- near-interface N dangling bond back-bonded to two Si for Si4O5N2 on Si(001), 3.7 Å into the amorphous Si4O5N2 from interface 2, total charge +1, reaction: N-H → bare N + H on a nearby anion: DFT (r2SCAN) (remark: one path at one site in one model; the products have a lower arrangement; a carrier stays in the bands, so the reacting atoms have another charge; only H's modes are counted; not checked against measurements) ΔZPE of the forward barrier for H -0.093 eV, ΔE_ZPE‡ (forward, D) -0.065 eV, ZPE correction to the reverse activation energy (H) -0.091 eV, zero-point energy correction to the reverse barrier for deuterium -0.064 eV, zero-point vibrational energy (ZPVE) correction to the energy of reaction, with H -0.002 eV, ZPE correction to ΔE_rxn with D in place of H -0.001 eV
- regular Si–O bond, near-interface, SiO2 on Si0.5Ge0.5(001), strained to Si, 0.6 Å into the Si0.5Ge0.5 from interface 1, total charge 0, reaction: Si-O + HF → Si-F + H-O: DFT (r2SCAN) (remark: one path at one site in one model; only H's modes are counted, with one too many at the saddle; not checked against measurements) ΔZPE of the forward barrier for H -0.045 eV, ΔE_ZPE‡ (forward, D) -0.032 eV, ZPE correction to the reverse activation energy (H) -0.058 eV, zero-point energy correction to the reverse barrier for deuterium -0.041 eV, zero-point vibrational energy (ZPVE) correction to the energy of reaction, with H 0.014 eV, ZPE correction to ΔE_rxn with D in place of H 0.010 eV
- regular Sn-O bond near the interface of amorphous SiO2 on rutile SnO2(101), 0.8 Å into the rutile SnO2 from interface 1, total charge 0, reaction: Sn-O + H2 → Sn-H + H-O: DFT (r2SCAN) (remark: one path at one site in one model; the bonds that change differ from those named; only H's modes are counted; not checked against measurements) ΔZPE of the forward barrier for H -0.102 eV, ΔE_ZPE‡ (forward, D) -0.072 eV, ZPE correction to the reverse activation energy (H) -0.117 eV, zero-point energy correction to the reverse barrier for deuterium -0.083 eV, zero-point vibrational energy (ZPVE) correction to the energy of reaction, with H 0.015 eV, ZPE correction to ΔE_rxn with D in place of H 0.011 eV
- near-interface Si dangling bond with three O neighbours in SiO2/Si(001) (model 4), 3.3 Å into the amorphous SiO2 from interface 1, total charge 0, reaction: Si• + HF → Si-F + H: DFT (r2SCAN) (remark: one path at one site in one model; the released atom ends up bonded, not free; the reactants have a lower arrangement; only H's modes are counted, with one too many at the saddle; not checked against measurements) ΔZPE of the forward barrier for H -0.063 eV, ΔE_ZPE‡ (forward, D) -0.045 eV, ZPE correction to the reverse activation energy (H) -0.075 eV, zero-point energy correction to the reverse barrier for deuterium -0.053 eV, zero-point vibrational energy (ZPVE) correction to the energy of reaction, with H 0.012 eV, ZPE correction to ΔE_rxn with D in place of H 0.009 eV
- near-interface Ge dangling bond backed by three Ge, Al2O3 on Ge(001), 0.6 Å into the Ge from interface 2, the lower (001) face of Ge against Al2O3, total charge 0, reaction: Ge-H → bare Ge + H in a nearby bond: DFT (r2SCAN) (remark: one path at one site in one model; only H's modes are counted; not checked against measurements) ΔZPE of the forward barrier for H -0.074 eV, ΔE_ZPE‡ (forward, D) -0.052 eV, ZPE correction to the reverse activation energy (H) -0.046 eV, zero-point energy correction to the reverse barrier for deuterium -0.033 eV, zero-point vibrational energy (ZPVE) correction to the energy of reaction, with H -0.027 eV, ZPE correction to ΔE_rxn with D in place of H -0.019 eV
- dangling bond on an N atom bonded to two Ga and one Al, near SiO2/polar-Al0.25Ga0.75N interfaces, 0.8 Å into the Al0.25Ga0.75N from interface 2, the N face, (000-1), of Al0.25Ga0.75N against SiO2, total charge 0, reaction: N-H + H′2 → N-H′ + HH′: DFT (r2SCAN) (remark: one path at one site in one model; only H's modes are counted; not checked against measurements) ΔZPE of the forward barrier for H 0.014 eV, ΔE_ZPE‡ (forward, D) 0.010 eV, ZPE correction to the reverse activation energy (H) 0.015 eV, zero-point energy correction to the reverse barrier for deuterium 0.011 eV, zero-point vibrational energy (ZPVE) correction to the energy of reaction, with H -0.002 eV, ZPE correction to ΔE_rxn with D in place of H -0.001 eV
- O vacancy near the interface in HfO2/SiO2/Si(110), 0.5 Å into the amorphous SiO2 from interface 1, the upper (110) face of Si against SiO2, total charge +1, reaction: among the atoms of Si-H-Si, a step that breaks Si-H and forms Si-Si and O-H: DFT (r2SCAN) (remark: one path at one site in one model; a more direct path may be much lower; more than one step, with one saddle converged; the products have a lower arrangement; only H's modes are counted; not checked against measurements) ΔZPE of the forward barrier for H -0.082 eV, ΔE_ZPE‡ (forward, D) -0.058 eV, ZPE correction to the reverse activation energy (H) -0.122 eV, zero-point energy correction to the reverse barrier for deuterium -0.087 eV, zero-point vibrational energy (ZPVE) correction to the energy of reaction, with H 0.040 eV, ZPE correction to ΔE_rxn with D in place of H 0.029 eV
- O3≡Si• dangling bond near the SiO2/Si0.75Ge0.25(001) interface, with the Si0.75Ge0.25 pseudomorphically strained to Si, 3.6 Å into the amorphous SiO2 from interface 2, total charge 0, reaction: Si• + H2O → Si-OH + H: DFT (r2SCAN) (remark: one path at one site in one model; the bonds that change differ from those named; the released atom ends up bonded, not free; more than one step, with one saddle converged; only H's modes are counted; not checked against measurements) ΔZPE of the forward barrier for H -0.260 eV, ΔE_ZPE‡ (forward, D) -0.184 eV, ZPE correction to the reverse activation energy (H) -0.183 eV, zero-point energy correction to the reverse barrier for deuterium -0.129 eV, zero-point vibrational energy (ZPVE) correction to the energy of reaction, with H -0.077 eV, ZPE correction to ΔE_rxn with D in place of H -0.055 eV
- the reaction Mo((CH3)3CN)2(N(CH3)2)2* → Mo((CH3)3CN)2(CH3NCH2)(N(CH3)2)* + H* on Si-terminated Mo3Si(110): rev-vdW-DF2 ZPE difference between transition state and initial state -0.11 eV
- O vacancy in the near-interface region of amorphous Al2O3 on a single MoS2 layer, 2.6 Å into the amorphous Al2O3 from interface 2, total charge +1, reaction: H in the O vacancy → the vacancy + H on a nearby anion: r²SCAN+rVV10 (remark: one path at one site in one model; only H's modes are counted; not checked against measurements) ΔZPE of the forward barrier for H -0.082 eV, ΔE_ZPE‡ (forward, D) -0.058 eV, ZPE correction to the reverse activation energy (H) -0.156 eV, zero-point energy correction to the reverse barrier for deuterium -0.110 eV, zero-point vibrational energy (ZPVE) correction to the energy of reaction, with H 0.074 eV, ZPE correction to ΔE_rxn with D in place of H 0.053 eV
- unsaturated bond on a Ge atom bonded to three O atoms, close to the interface of GeO2 on Ge(001), 3.7 Å into the amorphous GeO2 from interface 2, total charge 0, reaction: Ge-Cl + H2O → Ge-OH + HCl: DFT (r2SCAN) (remark: one path at one site in one model; an end point may not be fully relaxed; only H's modes are counted, with one too many at the saddle; not checked against measurements) ΔZPE of the forward barrier for H -0.129 eV, ΔE_ZPE‡ (forward, D) -0.091 eV, ZPE correction to the reverse activation energy (H) -0.028 eV, zero-point energy correction to the reverse barrier for deuterium -0.020 eV, zero-point vibrational energy (ZPVE) correction to the energy of reaction, with H -0.101 eV, ZPE correction to ΔE_rxn with D in place of H -0.072 eV